Simulation summary

With HSE06, we obtain for stannite-type Cu₂GeS₄Zn (under biaxial strain of -1% in the (001) plane) a (001) out-of-plane strain of 1.174 %.
With r²SCAN, we obtain for Al₂Ga₂InSb₅ in I4̄m2 a lowest zone-center optical phonon frequency (negative if imaginary) of 40.73 cm⁻¹.